When a single W adatom on Al(111) with Ge in a quarter of its top layer is calculated with r2SCAN+rVV10 (remark: this method missed its lab check on metal adatoms; the adatom is metastable, as it's lower once it enters or rearranges the surface; functionals disagree on its spin; the added element's arrangement is assumed), the adatom binding energy relative to the free atom (negative = bound) is -4.054 eV. We ran HISS on an N dangling bond (backed by two Si) near the interface of Si3N4 on GaN(1-100) (3.4 Å into the amorphous Si3N4 from interface 2, total charge 0, reaction: N• + H2 → N-H + H) (remark: one path at one site in one model; the released atom ends up bonded, not free; not checked against measurements) and found that its energy of the initial state with respect to the neutral dangling bond plus free H2 is 0.45 eV. When a 6-atom Zn cluster on bare cubic TaN(100), distorted (lowest form found, unreacted with the surface) is calculated with RPBE (remark: the same calculation in r2SCAN+rVV10 missed its lab check; a larger cell may hold a lower, longer shape; a soft, vacancy-free slab, unlike the real crystal), the binding energy per atom relative to isolated adatoms (positive = bound) is 0.27 eV, the reaction energy for cluster(N) → cluster(N−1) + isolated adatom, all adsorbed is 0.27 eV, the E_f/atom, referenced to the bulk metal is 0.32 eV, the binding energy per atom relative to free atoms (positive = bound) is 0.42 eV, the fragmentation energy into adsorbed clusters of 4 and 2 atoms is 0.46 eV and the fragmentation energy into adsorbed clusters of 3 and 3 atoms is 0.45 eV. When a free-standing (001) slab of tetragonal (P42/nmc) Hf0.5Zr0.5O2 with 6 cation layers (indexed on a 3.6 × 3.6 × 5.2 Å cell, Hf and Zr in alternate planes, with 1 × (O replaced by 2 Cl) on each face per 26 Å² cell) is calculated with one-shot HSE06 on r2SCAN+rVV10 orbitals and geometries (remark: this method missed its lab check; it may have no barrier to the lower form; only metastable; the k-mesh can miss a band edge), the ionisation energy from the bulk band edge (mean of both faces) is 9.99 eV.